Calculated properties

1. tetragonal MnNiZn6 [P4/mmm, No. 123], Co at the Ni position, site fraction 1/4: PBEsol substitution energy E_sub 0.37 eV